First-principles data

## As₃BiS₆ (space group No. 11), two-dimensional structure, 2 layers
N12 results
E_vac − E_CBM: 4.14 eV

## In₂S₃ (space group No. 8), two-dimensional structure, 3 layers
TPSS results
remark: doubtful
E_vac − E_CBM: 4.93 eV

## In3Al2P4As (space group Imm2), (010) surface, 8.1 Å film
HSE results
E_vac − E_CBM: 3.90 eV

## (010)-oriented Ba₂Se₃ surface (space group No. 36), 4.4 Å film
GGA-PBEsol results
E_vac − E_CBM: 2.88 eV

## B₂O₆U, two-dimensional structure
r²SCAN results
E_vac − E_CBM: 5.36 eV

## CdI₂, Zn incorporated on the Cd sublattice in a sheet, 1 in 16
optPBE-vdW results
E_vac − E_CBM: 4.12 eV

## (100)-oriented ordered Sr₀.₂Ca₀.₈S surface (space group No. 12), 17.5 Å film
DFT-LDA results
E_vac − E_CBM: 3.28 eV

## (112̄0)-oriented ordered Mg₀.₂₅Cd₀.₇₅S₀.₂₅Te₀.₇₅ surface (space group No. 160), 6.7 Å film
GGA-PBEsol results
E_vac − E_CBM: 3.79 eV

## ordered MoS₀.₅Te₁.₅, two-dimensional structure
SOGGA results
remark: doubtful
E_vac − E_CBM: 4.17 eV

## (001)-oriented F₅Rb₂Sb surface (space group No. 63), 16.9 Å film
r²SCAN+D4 results
E_vac − E_CBM: 1.42 eV

## Ca3SiO4Br2 (space group P-1), (010) surface, 14.6 Å film
GGA-PBEsol results
E_vac − E_CBM: 1.93 eV

## (001)-oriented Ca₃FeN₃ surface (space group No. 63), 9.9 Å film
MS1 results
E_vac − E_CBM: 2.75 eV

## GaInN₃Y, slab cut parallel to the (100) plane, about 11 Å thick (on the ordered crystal's own axes), with Sb for the outermost N
GGA-PBEsol results
E_vac − E_CBM: 3.99 eV

## Ba2BiI (space group R-3m), (11-20) surface, 12.6 Å film
GGA-PBEsol results
E_vac − E_CBM: 2.68 eV

## (001)-oriented Ca₂LaO₆Sb surface (space group No. 14), 4.1 Å film
HSE results
E_vac − E_CBM: 1.69 eV

## (112̄0)-oriented ordered Ga₀.₂₅Al₀.₇₅P₀.₅As₀.₅ surface (space group No. 156), 5.9 Å film
r²SCAN results
E_vac − E_CBM: 4.40 eV